{"formula": "Nb2S5", "sg": "C2", "xc": "MACE-MPA-0 (machine-learned potential)", "lowest ω_opt(Γ) (< 0 if imaginary) [cm-1]": 35.62}
{"formula": "tetragonal BaAl4", "sg": "I4/mmm", "case": "under 6 GPa", "xc": "PBEsol", "lowest ω_opt(Γ) (< 0 if imaginary) [cm-1]": 92.72}